the gas-phase protolysis ZrCl2I2 + HI → ZrClI3 + HCl by ωB97M-V//ωB97X-D3(BJ) (remark: this method missed its lab check on transition metals' reaction enthalpies) -> reaction enthalpy at 298 K 16.2 kJ/mol, Gibbs energy of reaction at 100 °C and 1 bar 19.9 kJ/mol, Gibbs energy of reaction at 200 °C and 1 bar 21.2 kJ/mol, Gibbs energy of reaction at 300 °C and 1 bar 22.5 kJ/mol, Gibbs energy of reaction at 400 °C and 1 bar 23.9 kJ/mol
polar orthorhombic (Pca21) Hf0.5Zr0.5O2 with uncompensated vacancies on 3.12% of the O sites, (111) film at 0% biaxial strain, one quasi-random Hf16Zr16O62 cell, uniform polarization reversal through the tetragonal structure by r²SCAN (remark: not checked against measurements) -> switching barrier 63.6 meV per formula unit, energy of the reversed state relative to the start, with the dopants left in place 0.9 meV per formula unit, spontaneous polarization (half the charge switched along c) 53.8 μC/cm²
AlN (10-10) face with all top aluminum sites singly occupied by NH2 and all top nitrogen sites singly occupied by hydrogen, Cl atom (bonded to Si; accepting an H bond from N; one of 2 alike) of intact adsorbed SiH2Cl2, adsorbed at a surface density of 1.08 × 10¹⁴ per cm² by r²SCAN on r²SCAN+rVV10 geometries (remark: partly dissociated, with a bond stretched by over 18%) -> Bader charge of Cl (ground state) -0.77 e, Bader charge of Cl (with the core hole, counting its charge) 0.00 e, adsorbate's gain of Bader electrons with the core hole (which overstates the charge transfer) 0.16, range of the initial-state Cl 2p3/2 shifts over the like atoms (highest less lowest) 0.12 eV
amorphous La2O3, reaction La-O + H2 → La-H + H-O of one molecule with one La-O bond, at one 2.39 Å bond picked for a low transition state and for a low product, with the attacked La bonded to 6 O, and the leaving O to 3 La at angles of 105° and 106° to the bond by r²SCAN on r²SCAN+rVV10 geometries (remark: barely checked against measurements; a learned potential made the glass; probably about 0.2 eV too low, to judge by coupled cluster on molecules; the search is unsure in glasses with a metal; the attacked bond doesn't fully break) -> transition-state energy (relative to the free gas and the empty glass) 0.33 eV, activation barrier (from the molecule's lowest state beside the bond) 0.13 eV
a single Ni adatom on Co(0001) under 3% of biaxial tension by transition-state theory on r²SCAN+rVV10 with RPBE's prefactor (remark: not checked against measurements; only a scale, as the barrier is under 3 kT) -> rate per path of hopping in the easiest direction (25 °C) 3.1e+11 s⁻¹, rate per path of hopping in the easiest direction (100 °C) 4.8e+11 s⁻¹, rate per path of hopping in the easiest direction (250 °C) 7.8e+11 s⁻¹, rate per path of hopping in the easiest direction (400 °C) 1e+12 s⁻¹
amorphous Ga-Zn oxide (Ga:Zn = 1:2), Zn atom (bonded to 5 O; 3.86 Å from the defect) at an O vacancy holding one H (charge -1; as H on metal; the missing O was bonded to 3 Ga; nearest metals Ga at 1.5 Å, Ga at 1.9 Å, Ga at 2.0 Å, Zn at 2.5 Å and Zn at 3.4 Å) by LAK on r²SCAN geometries (remark: such values missed their lab check; a learned potential made the glass; it may ionize in a larger cell; metals trap two of the electrons, and in HSE06 such forms are almost never as stable as charge +1) -> quadrupole coupling C_Q of ⁶⁷Zn 11.8 MHz
wurtzite Al0.67Sc0.33N(0001) capacitor with short-circuited Mo(110) electrodes, 8 cation planes thick, ordered alloy with zigzag chains of the rarer cation, at +2% biaxial strain, bcc Mo strained to fit the film, abrupt single-domain model by r²SCAN+rVV10 (remark: the same calculation in HSE06 missed its lab check; the electrode is strained by up to 5.7%) -> electron barrier (interface that the polarization points away from) 0.77 eV, electron barrier (interface that the polarization points toward) 1.02 eV, hole barrier (interface that the polarization points away from) 2.07 eV, hole barrier (interface that the polarization points toward) 1.82 eV
reaction Ru(C6H6)* → Ru* + C6H6* on Al-terminated RuAl(100) precovered with 9.3 Al per nm², periodic surface cell of 1.07 square nanometres by rev-vdW-DF2 (remark: this method missed its lab check on clean surfaces' barriers; only an estimate, as no saddle converged) -> activation barrier from the adsorbed reactant 1.17 eV, reverse activation barrier from the separately adsorbed products 0.34 eV
(2×2)-O_hcp/Ru(0001) at θ_O = 0.25, N atom (bonded to 2 H and C, and to Ru of the surface) of intact adsorbed (3-aminopropyl)triethoxysilane, adsorbed at a surface density of 0.57 × 10¹⁴ per cm² by r²SCAN on r²SCAN+rVV10 geometries -> Bader charge of N (ground state) -1.15 e, Bader charge of N (with the core hole, counting its charge) -1.23 e, adsorbate's gain of Bader electrons with the core hole (which overstates the charge transfer) 0.41
clean Au(100) surface after uptake of 0.7 S atoms/nm², in-plane supercell area: 1.34 nm2 by r²SCAN+rVV10 -> mean Bader charge before the modification (surface Au bonded to 1 S of the added atoms) -0.05 e, mean Bader charge after the modification (surface Au bonded to 1 S of the added atoms) 0.06 e, mean length of the intact back bonds to Au before the modification (surface Au bonded to 1 S of the added atoms) 2.891 Å, mean length of the intact back bonds to Au after the modification (surface Au bonded to 1 S of the added atoms) 2.939 Å
adsorbed CH3OH splitting into adsorbed CH3 and OH on Mo(110) predosed with 2.3 (Cp) per nm², periodic surface cell of 1.75 square nanometres by harmonic transition-state theory on optB88-vdW//rev-vdW-DF2 (remark: the same calculation in rev-vdW-DF2 missed its lab check on clean surfaces' barriers) -> log10 of the forward rate constant in s⁻¹ (200 °C) 5.2, log10 of the forward rate constant in s⁻¹ (300 °C) 6.8, log10 of the forward rate constant in s⁻¹ (400 °C) 7.9, log10 of the backward rate constant in s⁻¹ (300 °C, per site at unit coverages) -10.5
non-crystalline Ga-Zn oxide of metal composition Ga:Zn = 5:1, O vacancy holding two H (charge 0) by r²SCAN (remark: not checked against measurements; a learned potential made the glass; with the core hole its sign may differ; some sites include a lasting rearrangement of the glass) -> initial-state O 1s binding-energy shift (averaged over the O within 4 Å of the defect, relative to the same atoms without it, mean over 8 sites) -0.03 eV, initial-state O 1s binding-energy shift (averaged over the O within 4 Å of the defect, relative to the same atoms without it, lowest of 8 sites) -0.10 eV, initial-state O 1s binding-energy shift (averaged over the O within 4 Å of the defect, relative to the same atoms without it, highest of 8 sites) 0.04 eV, scatter (1σ) of the initial-state O 1s binding-energy shift (among 8 sites, each averaged over the O within 4 Å of the defect, relative to the same atoms without it) 0.05 eV
m-hafnium oxide, missing O atom next to a Nb-on-Hf substitution, charge -2, spin 1/2, on the O site with 4 Hf at a mean 2.20 Å, about C1 symmetry, nucleus: O with 3 Hf at 2.03 to 2.15 Å, 3.5 Å from the atom with the most spin by DD-PBE0 on HSE06 geometries -> isotropic ¹⁷O hyperfine coupling a -7.87 MHz, axial ¹⁷O hyperfine coupling b (A∥ = a + 2b) -3.01 MHz, quadrupole coupling eQVzz/h of ¹⁷O 0.93 MHz, net spin on the atom (in its Voronoi cell) 0.029 electrons
Sn atom dissolved interstitially in amorphous TiO2, charge q = +4, average of all cells by r²SCAN (remark: not checked against measurements; a learned potential made the glass; a lower path may be missing) -> barrier to migrate 10 Å from its lowest site 3.03 eV
IGZO (P2/m), Sn-on-Ga substitution next to a Li-on-Zn substitution, cation-ordered structure, total magnetic moment 1 μB for q = +1 and 0 μB for q = 0 by HISS (remark: such values missed their lab check) -> effective phonon energy (charge +1, along the +1/0 configuration coordinate) 30 meV, relaxation energy (charge 0, from the geometry of charge +1) 1.44 eV, Huang Rhys factor (charge 0, from the geometry of charge +1) 39, effective phonon energy (charge 0, along the +1/0 configuration coordinate) 33 meV, emission width at 0 K (electron capture at charge +1) 0.55 eV
pre-reaction complex of the gas-phase ligand exchange WOF4 + SiH2I2 → WOF3I + SiH2FI, singlet state by ωB97X-D3(BJ) -> W-F distance (bond that the reaction breaks) 1.87 Å, W-F Mayer bond order (bond that the reaction breaks) 0.94, Si-I distance (bond that the reaction breaks) 2.44 Å, Si-I Mayer bond order (bond that the reaction breaks) 1.04, W-I distance (bond that the reaction forms) 3.15 Å, W-I Mayer bond order (bond that the reaction forms) 0.25
clean c-TaN(100) with a distorted structure, In atom (bonded to 3 C, and to N of the surface) of intact adsorbed InMe3, adsorbed at a surface density of 0.65 × 10¹⁴ per cm² by PBEsol ΔSCF on r²SCAN+rVV10 geometries (remark: its lab check passed, but had no case like this; the thin slab distorts; the surface is metastable, as it has a lower form; the slab is probably too thin, so it may be 0.4 eV off; its calibration, in a metal, may not carry over; at best metastable, as a reacted form is lower) -> core-level In 3d5/2 binding energy (from the Fermi level, calibrated to one measured line) 445.00 eV
structurally rearranged model of a-Si3N4 with F and NH species, one impact of a neutral 35 eV Ar atom, impinging normally, impact parameters 1.77 Å (H, 0.7 Å above the top) and 1.30 Å (N, at the top), slab 0 K, at the peak-force instant for the projectile by r²SCAN+rVV10 on r²SCAN geometries (remark: not checked against measurements; one trajectory, not a mean; a learned potential made the glass) -> potential energy (relative to the slab at rest and the projectile far away) 15.74 eV
gallium arsenide, Mg-on-Ga substitution next to a Ga-on-As antisite, charge -1, atom: As with 3 Ga at 2.43 to 2.44 Å and 1 Mg at 2.52 Å, 2.5 Å from the defect by PBEsol ΔSCF on r²SCAN geometries (remark: such values missed their lab check; one k-point can split like atoms by about 0.3 eV) -> core-level As 3d binding-energy shift (relative to the perfect crystal) -0.52 eV
non-crystalline Ga-Zn oxide of metal composition Ga:Zn = 2:1, O atom (bonded to 3 Ga; 3.09 Å from the defect) at interstitial H (charge +1; as a hydroxyl; nearest metals Ga at 2.3 Å, Zn at 2.5 Å, Zn at 2.5 Å, Ga at 2.9 Å and Ga at 3.1 Å) by r²SCAN (remark: not checked against measurements; a learned potential made the glass; without the cell's charged background, about 0.2 eV higher per unit of positive charge; with the core hole its sign may differ) -> initial-state O 1s binding-energy shift (relative to its element's mean in the defect-free film) 0.65 eV, initial-state O 1s binding-energy shift (relative to the same atom without the defect) 0.06 eV
HCOOH on fluorinated anatase TiO2(101) (5.2 terminal and 5.2 bridging F per nm²), not dissociated, surface concentration 0.86E14 cm-2 by r²SCAN+rVV10 -> shortest bond from adsorbate O to surface Ti 2.19 Å, shortest hydrogen bond (O-H···F, from the adsorbate's H to the acceptor) 1.78 Å, largest change in C-O bond length on adsorption -0.047 Å, largest change in O-H bond length on adsorption 0.016 Å, largest change in C-H bond length on adsorption -0.006 Å
diamond (carbon), Be-vacancy complex, net spin moment: 1 μB for charge -1, 2 μB for charge -2 by r²SCAN (remark: this method missed its lab check) -> transition level above valence band (-1/-2) 2.32 eV, transition level below conduction band (-1/-2) 2.04 eV
low quartz (silica), Na in an interstitial position next to a B-on-Si substitution, charge +1, spin 1/2, about C1 symmetry, nucleus: Si with 4 O at 1.61 to 1.62 Å, 3.82 Å from the atom with the most spin by DD-PBE0 on HSE06 geometries (remark: not fully relaxed; the isotropic part lacks core polarization) -> isotropic ²⁹Si hyperfine coupling a 0.79 MHz, axial ²⁹Si hyperfine coupling b (A∥ = a + 2b) -0.41 MHz
titanium silicon carbide (P63/mmc), Ga-on-Ti substitution, energetically preferred site among the inequivalent ones by optB86b-vdW on r²SCAN geometries (remark: not checked against measurements) -> solution energy (against bulk Ga and bulk Ti) 3.80 eV